First-principles data

Pm-3n W(100) on Fd-3m Lu2Ti2O7(100) by r²SCAN+rVV10 with HSE06 band edges (remark: this method failed a lab check: a barrier's change between two metals on one substrate) → electron barrier height 0.427 eV, hole barrier height 3.84 eV
NbO(110)/cubic LaAlO3(110) by r²SCAN+rVV10 with HSE06 band edges (remark: this method failed a lab check: a barrier's change between two metals on one substrate) → electron barrier height 0.613 eV, hole barrier height 4.26 eV
monolayer HfS2/ZrC(100) interface by r²SCAN+rVV10 with HSE06 band edges (remark: this method failed a lab check: a barrier's change between two contacts, against spectra) → electron barrier height 0.235 eV, hole barrier height 1.82 eV
a-Si0.5Y0.5O1.5N0.17/4H-SiC by r²SCAN with hybrid band edges (remark: a learned potential made the glass; this method failed a lab check: barrier for electrons) → conduction band offset of the insulator with respect to the semiconductor 1.61 eV
P6/mmm NdGa2(0001) on Cmcm NaAlF4(010) by r²SCAN+rVV10 with HSE06 band edges (remark: this method failed a lab check: a barrier's change between two metals on one substrate; 4f levels left out) → electron barrier height 0.482 eV, hole barrier height 8.81 eV
AlB2-type YSi2(11-20)/Cs2P3(111) by r²SCAN+rVV10 with HSE06 band edges (remark: this method failed a lab check: a barrier's change between two metals on one substrate) → electron barrier height 1.04 eV, hole barrier height 0.351 eV
YCu5(0001)/cubic CdS(111)B, lattice match 2 by r²SCAN+rVV10 with HSE06 band edges (remark: this method failed a lab check: a barrier's change between two metals on one substrate) → electron barrier height 0.0351 eV, hole barrier height 2.08 eV
Fm-3m Al(100) on P21/c Ca3WO6(001) by r²SCAN+rVV10 with HSE06 band edges (remark: this method failed a lab check: a barrier's change between two metals on one substrate) → electron barrier height 0.173 eV, hole barrier height 4.45 eV
Ir(100)/Ba2MgWO6(100) by r²SCAN+rVV10 with HSE06 band edges (remark: this method failed a lab check: a barrier's change between two metals on one substrate) → electron barrier height 1.21 eV, hole barrier height 3.08 eV
TiN(100)/P(010) by r²SCAN+rVV10 with HSE06 band edges (remark: this method failed a lab check: a barrier's change between two metals on one substrate) → electron barrier height 0.121 eV, hole barrier height 0.272 eV
YB12(100)/ZnGa2Se4(100) by r²SCAN+rVV10 with HSE06 band edges (remark: this method failed a lab check: a barrier's change between two metals on one substrate) → electron barrier height 1.35 eV, hole barrier height 1.08 eV
Fm-3m TiN(100) on C2/c VS4(010) by r²SCAN+rVV10 with HSE06 band edges (remark: this method failed a lab check: a barrier's change between two metals on one substrate) → electron barrier height 0.186 eV, hole barrier height 1.37 eV
LaSe(100)/CaMg2As2(10-11) by r²SCAN+rVV10 with HSE06 band edges (remark: this method failed a lab check: a barrier's change between two metals on one substrate) → electron barrier height 0.357 eV, hole barrier height 1.49 eV
monolayer SnS2/In(101) interface by r²SCAN+rVV10 with HSE06 band edges (remark: this method failed a lab check: a barrier's change between two contacts, against spectra) → electron barrier height 0.155 eV, hole barrier height 2.31 eV
Ag(111)/ScAlN2(110) [wurtzite (10-10)], lattice match 4 by r²SCAN+rVV10 with HSE06 band edges (remark: this method failed a lab check: a barrier's change between two metals on one substrate) → electron barrier height 2.20 eV, hole barrier height 2.01 eV
Pt(111)/NaRhO2(0001), lattice match 2 by r²SCAN+rVV10 with HSE06 band edges (remark: this method failed a lab check: a barrier's change between two metals on one substrate) → electron barrier height 2.08 eV, hole barrier height 1.17 eV
Sr(0001)/FeSi(100) by r²SCAN+rVV10 with HSE06 band edges (remark: this method failed a lab check: a barrier's change between two metals on one substrate) → electron barrier height 0.794 eV, hole barrier height 0.662 eV
P63/mmc C(0001) on R-3 ZnPtF6(12-32) by r²SCAN+rVV10 with HSE06 band edges (remark: this method failed a lab check: a barrier's change between two metals on one substrate) → electron barrier height 0.612 eV, hole barrier height 3.66 eV
PdTe2(0001)/trigonal La2O3(0001) by r²SCAN+rVV10 with HSE06 band edges (remark: this method failed a lab check: a barrier's change between two metals on one substrate) → electron barrier height 3.65 eV, hole barrier height 1.62 eV
monolayer HfS2/Td-WTe2 interface by r²SCAN+rVV10 with HSE06 band edges (remark: this method failed a lab check: a barrier's change between two contacts, against spectra) → electron barrier height 0.257 eV, hole barrier height 1.80 eV
monolayer WSSe (S side down)/TaS2 interface by r²SCAN+rVV10 with HSE06 band edges (remark: this method failed a lab check: a barrier's change between two contacts, against spectra) → electron barrier height 1.79 eV, hole barrier height 0.140 eV
Pd7Se4(010)/HfS3(001) by r²SCAN+rVV10 with HSE06 band edges (remark: this method failed a lab check: a barrier's change between two metals on one substrate) → electron barrier height 0.575 eV, hole barrier height 1.36 eV
Fm-3m TiN(100) on Ibam Ba2ZnAs2(010) by r²SCAN+rVV10 with HSE06 band edges (remark: this method failed a lab check: a barrier's change between two metals on one substrate) → electron barrier height 0.295 eV, hole barrier height 0.821 eV
monolayer MoSSe (S side down)/Al(111) interface by r²SCAN+rVV10 with HSE06 band edges (remark: this method failed a lab check: a barrier's change between two contacts, against spectra) → electron barrier height 0.288 eV, hole barrier height 1.66 eV
HoRh(110)/trigonal SiO2(01-11) by r²SCAN+rVV10 with HSE06 band edges (remark: this method failed a lab check: a barrier's change between two metals on one substrate; 4f levels left out) → electron barrier height 2.50 eV, hole barrier height 5.36 eV
MgPd(110)/Ge(110) by r²SCAN+rVV10 with HSE06 band edges (remark: this method failed a lab check: a barrier's change between two metals on one substrate) → electron barrier height 0.644 eV, hole barrier height 0.0270 eV
Co(0001)–α-cristobalite-type SiO2(001) interface by r²SCAN+rVV10 with HSE06 band edges → electron barrier height 3.42 eV
Fm-3m Al(111) on Pna21 CdP2(110), fit 3 by r²SCAN+rVV10 with HSE06 band edges (remark: this method failed a lab check: a barrier's change between two metals on one substrate) → electron barrier height 0.865 eV, hole barrier height 1.25 eV
P63/mmc AuSn(0001) on Fd-3m C(111) by r²SCAN+rVV10 with HSE06 band edges (remark: this method failed a lab check: a barrier's change between two metals on one substrate) → electron barrier height 4.08 eV, hole barrier height 1.22 eV
TaB2(0001)/AlGaAs2(112) [zincblende (110)] by r²SCAN+rVV10 with HSE06 band edges (remark: this method failed a lab check: a barrier's change between two metals on one substrate) → electron barrier height 0.471 eV, hole barrier height 1.28 eV
a-Hf0.8Y0.2O1.63N0.18/GaN by r²SCAN with hybrid band edges (remark: a learned potential made the glass; this method failed a lab check: barrier for electrons) → conduction band offset of the insulator with respect to the semiconductor 1.57 eV
Ag(110)/NbFeSb(110) by r²SCAN+rVV10 with HSE06 band edges (remark: this method failed a lab check: a barrier's change between two metals on one substrate) → electron barrier height 0.741 eV, hole barrier height 0.515 eV